DFT results

DFT-r2SCAN gives a substitutional Ga impurity at the Si site (next to 3 C and 1 Si) in Ge₂SiC (R3m) (12.5% Ga substitution) an electronic DOS in a window of about ±0.4 eV centered on the Fermi energy of 0.104 states/eV per atom.
DFT-HSE06 predicts that W substituting for Ti in ZrTi2Mo (P4/mmm) (1 in 16) (remark: doubtful: the cells may differ in a second way, such as a distortion that only some of them made, so their differences needn't come from the stated change) has an electronic DOS in a window of about ±0.4 eV centered on the Fermi energy of 0.891 states/eV per atom.
DFT-r2SCAN gives Mg₁₄InSn (P4/mmm) an electronic DOS in a window of about ±0.4 eV centered on the Fermi energy of 0.386 states/eV per atom.
r2SCAN+rVV10 gives a neutral Ti vacancy (site 1 of 2) in Zr₂Ti₂CrN₅ (I4mm) (supercell size: 50 atoms) (remark: not the ground state) an electronic DOS in a window of about ±0.4 eV centered on the Fermi energy of 0.317 states/eV per atom, a near-E_F spin polarization of 1.59 % and a maximum spin magnetic moment on a single atom of 2.579 Bohr magnetons.
DFT (LDA) predicts that Pd₅Cu₂Sb (Fmmm) has an electronic DOS in a window of about ±0.4 eV centered on the Fermi energy of 0.533 states/eV per atom.
SCAN+rVV10 predicts that HfAgZn (I4mm) has an electronic DOS in a window of about ±0.4 eV centered on the Fermi energy of 0.688 states/eV per atom.
r2SCAN+D4 predicts that BaZn5 (Cmcm) has an electronic DOS in a window of about ±0.4 eV centered on the Fermi energy of 0.374 states/eV per atom.
TM predicts that SrHfCu₄Al₂ (P6̄m2) has an electronic DOS in a window of about ±0.4 eV centered on the Fermi energy of 0.475 states/eV per atom.
GFN1-xTB (tight binding) predicts that a substitutional B impurity at the C site in Si₅C (P4̄m2) (1/8 substitution) has an electronic DOS in a window of about ±0.4 eV centered on the Fermi energy of 0.119 states/eV per atom.
r2SCAN-L predicts that a substitutional Pb impurity at the Cd site in cadmium monoxide (Fm3̄m) (1/16 substitution) has an electronic DOS in a window of about ±0.4 eV centered on the Fermi energy of 0.027 states/eV per atom.
HSE12s predicts that a neutral Ba-on-Ca antisite in Ba₂CaIn₂Sb₄ (C2/m) (supercell size: 36 atoms) has an electronic DOS in a window of about ±0.4 eV centered on the Fermi energy of 0.199 states/eV per atom.
r2SCAN+rVV10 gives a substitutional O impurity at the B site in aluminium diboride (P6/mmm) (6.25% O substitution) an electronic DOS in a window of about ±0.4 eV centered on the Fermi energy of 0.122 states/eV per atom.
r2SCAN+SOC predicts that Ti₉Ta₂Pd₁₆ (Cm) (near pair) has an electronic DOS in a window of about ±0.4 eV centered on the Fermi energy of 0.716 states/eV per atom.
DFT-r2SCAN predicts that a substitutional W impurity at the Zr site in ZrInSeS (R3m) (1/7 substitution) (remark: doubtful: the cells may differ in a second way, such as a distortion that only some of them made, so their differences needn't come from the stated change) has an electronic DOS in a window of about ±0.4 eV centered on the Fermi energy of 0.375 states/eV per atom.
HSE12 predicts that a substitutional Ni impurity at the Ru site in Sc₃RuAl₂ (P4/mmm) (1/4 substitution) has an electronic DOS in a window of about ±0.4 eV centered on the Fermi energy of 0.280 states/eV per atom.
DFT (LDA) gives D022 TaPd₃ an electronic DOS in a window of about ±0.4 eV centered on the Fermi energy of 0.406 states/eV per atom.
DFT (LDA) predicts that a substitutional Au impurity at the Cu site in SrCuGe (P4/nmm) (1/8 substitution) has an electronic DOS in a window of about ±0.4 eV centered on the Fermi energy of 0.520 states/eV per atom.
DFT-PBEsol gives a neutral Li interstitial in SrCoSeO6 (P312) (27-atom cell) an electronic DOS in a window of about ±0.4 eV centered on the Fermi energy of 0.375 states/eV per atom, a near-E_F spin polarization of -62.53 %, a net μ_spin per cell of 2 Bohr magnetons and a maximum spin magnetic moment on a single atom of 0.466 Bohr magnetons.
DFT-r2SCAN predicts that a substitutional Ag impurity at the Pd site in Sc₅Pd₄Si₆ (Immm) (12.5% Ag substitution) (remark: doubtful: the average over energy may be far from the value at the Fermi level itself, and can even change the other way) has an electronic DOS in a window of about ±0.4 eV centered on the Fermi energy of 0.297 states/eV per atom.
DFT-r2SCAN predicts that a neutral Mo vacancy in V₂MoMn (P4/mmm) (supercell size: 32 atoms) has an electronic DOS in a window of about ±0.4 eV centered on the Fermi energy of 0.693 states/eV per atom.
DFT-PBEsol predicts that Ti₇C₂N₅ (R3̄m) has an electronic DOS in a window of about ±0.4 eV centered on the Fermi energy of 0.354 states/eV per atom.
DFT-r2SCAN predicts that a neutral Ag vacancy in AgZn₄ (I4/mmm) (supercell size: 25 atoms) has an electronic DOS in a window of about ±0.4 eV centered on the Fermi energy of 0.266 states/eV per atom.
DFT-PBEsol gives a neutral C vacancy (next to 3 Mo, 2 Nb and 1 Ti) in TiMo₂NbC₄ (P1̄) (supercell size: 32 atoms) an electronic DOS in a window of about ±0.4 eV centered on the Fermi energy of 0.336 states/eV per atom.
DFT-PBEsol gives a neutral Rh-on-Ag antisite in Mg₆RhAg₂ (P3̄m1) (supercell size: 36 atoms) an electronic DOS in a window of about ±0.4 eV centered on the Fermi energy of 0.378 states/eV per atom.
HSEsol predicts that a neutral Ga-on-Hf antisite in Sc₂HfGa₅ (I4mm) (supercell size: 64 atoms) has an electronic DOS in a window of about ±0.4 eV centered on the Fermi energy of 0.357 states/eV per atom.
DFT-HSE06 gives a substitutional Mo impurity at the Zr site in Hf₃Zr₃IrSb₂ (P31m) (1/9 substitution) an electronic DOS in a window of about ±0.4 eV centered on the Fermi energy of 0.448 states/eV per atom.
SOGGA gives a substitutional Bi impurity at the Ca site in CaCuO₂ (P4/mmm) (1/8 substitution) an electronic DOS in a window of about ±0.4 eV centered on the Fermi energy of 0.165 states/eV per atom.
DFT-PBEsol gives a neutral Zr vacancy in Zr₂N (P3̄m1) (supercell size: 27 atoms) an electronic DOS in a window of about ±0.4 eV centered on the Fermi energy of 0.801 states/eV per atom.
DFT-HSE06 predicts that a neutral Pt vacancy (site 2 of 4) in Ti₂Pt₉In (P4/mmm) (supercell size: 24 atoms) has an electronic DOS in a window of about ±0.4 eV centered on the Fermi energy of 0.297 states/eV per atom.
DFT-HSE06 predicts that FeRu2B3 (R32) has an electronic DOS in a window of about ±0.4 eV centered on the Fermi energy of 0.243 states/eV per atom, a polycrystalline shear modulus in the Voigt-Reuss-Hill approximation of 203.1 GPa, a Hill-averaged Young's modulus of 506.3 GPa, a highest zone-center phonon frequency of the computed cell of 669.0 cm-1, a mixing enthalpy with respect to P6̄m2 RuB and P6̄m2 FeB of 45.97 meV/atom and a Poisson's ratio from the Hill-averaged bulk and shear moduli of 0.247.
DFT-HSE06 predicts that a substitutional Al impurity at the Zn site in La₂PdZn (P2₁/m) (1/8 substitution) has an electronic DOS in a window of about ±0.4 eV centered on the Fermi energy of 0.726 states/eV per atom.
HISS predicts that NbAu₂ (P6/mmm) has an electronic DOS in a window of about ±0.4 eV centered on the Fermi energy of 0.236 states/eV per atom.